First-principles data

With GGA-PBEsol, we obtain for Pb substituting for In (site 4 of 6) in Au5Ag2In6Sb2 (P1) (1 in 12) an electronic DOS in a window of about ±0.4 eV centered on the Fermi energy of 0.325 states/eV per atom.
With r²SCAN, we obtain for a neutral As-on-Os antisite in LaOs₄As₁₂ (Im3̄) (34-atom cell) an electronic DOS in a window of about ±0.4 eV centered on the Fermi energy of 0.173 states/eV per atom.
With GGA-PBEsol, we obtain for a Co dopant on a Pd site in a sheet of FePd₂O₆ (1 in 8) a substitutional energy of -1.76 eV.
Calculations on a neutral O vacancy (site 4 of 4) in Mg4SnSiO8 (P3m1) (42-atom cell) with r²SCAN yield an average outward breathing displacement of the defect's nearest neighbours of 0.092 Å and a largest host-atom relaxation distance of 0.429 Å.
With HSE, we obtain for the (112̄0) surface plane of CrNbCN (R3m) (4.6 Å film) a magnetic moment per atom of 0.53 Bohr magnetons per atom.
With HSE, we obtain for a Cl dopant on a N site (site 4 of 7) in Ta₂Nb₃V₂N₇ (P3m1) (4.76% Cl) (remark: doubtful) a maximum site-projected spin moment of 0.000 μ_B.
With HSE, we obtain for Ga₃Al₂N₂P₃ (I4̄m2) a theoretical electronic band gap of 0.82 eV.
Calculations on a nanosheet of SnAsSe₃ (P6₃mc) (1 layer) with MS-PBEl yield a vacuum work function of 5.00 eV.
Calculations on a Se dopant on a P site in MgPt₅P (P4/mmm) (1 in 4) with GGA-PBEsol yield an electronic DOS in a window of about ±0.4 eV centered on the Fermi energy of 0.380 states/eV per atom.
Calculations on Ta substituting for Mo (next to 6 S) in Mo3ReS6Se2 (Imm2) (1 in 6) with DFT-LDA yield an electronic DOS in a window of about ±0.4 eV centered on the Fermi energy of 0.170 states/eV per atom.
With r²SCAN, we obtain for the (112̄0) surface plane of KLuO₂ (R3̄m) (10.1 Å film) an ionization potential (IP) of 3.70 eV.
Calculations on a neutral Ta vacancy (6-fold site) in Ba2Ta5O9 (P4/mmm) (32-atom cell, from the pure elements) with HSE (remark: doubtful: it includes the strain energy of another functional's geometry) yield an E_form of 4.72 eV.
With GGA-PBEsol, we obtain for the (100) surface plane of LaOsGe₃ (I4mm) (13.2 Å film) an E_surf of 1.31 J/m².
With DFT-LDA, we obtain for the (100) surface of D022 VAl3 (I4/mmm) (7.5 Å film) (remark: doubtful: it includes the strain energy of another functional's geometry) an E_surf of 2.26 J/m².
Calculations on HfTiZnN (Cmcm) with PET-OMAD-S (machine-learned potential) yield a V/N of 13.4 A^3/atom.
With rVV10, we obtain for Sb substituting for S in InHS (P-1) (1 in 8) (remark: doubtful: the moment doesn't fit the electron count, so bands are partly filled on this k-mesh) a total magnetization of the cell of 0.669 μ_B and a maximum site-projected spin moment of 0.086 μ_B.
Calculations on ordered K₂.₅Li₀.₅Sb₀.₅As₀.₅ (R3m) with optB86b-vdW yield a mixing energy relative to K₅LiSb₂ and K₅LiAs₂ in the R3̄m structure of 3.002 meV per atom.
With sX-LDA, we obtain for a (101̄0) slab of Rb₂NaRhBr₆ (about 13 Å thick (on the ordered crystal's own axes), with Tl for the outermost Rb) an ionization potential (IP) of 6.98 eV.
Calculations on Y2Fe2CSi2 (C2/m) with PET-OMat-S (machine-learned potential) yield a V/N of 15.4 A^3/atom.
Calculations on a nanosheet of ordered HfS₁.₅Se₀.₅ (Pm) (1 layer) with rVV10 yield an electron affinity χ of 5.15 eV.
Calculations on CaZnSbH (R3m) with AM05 yield a theoretical largest energy gap near the Fermi level of 0.264 eV and a theoretical energy of the lowest unoccupied state relative to the highest occupied state of 0.264 eV.
Calculations on Nb₇B₆S (C2) (middle pair) with r²SCAN (remark: doubtful) yield a pair interaction energy (negative = attractive) of 0.335 eV.
With mBEEF, we obtain for a neutral vacancy on the Pt sublattice in L12 MgPt₃ (32-atom cell, Pt-rich) (remark: doubtful: it includes the strain energy of another functional's geometry) an E_form of 2.24 eV.
With PBEsol+D3, we obtain for a nanosheet of LaH₂I (P3̄m1) (1 layer) an ionization potential (IP) of 5.70 eV.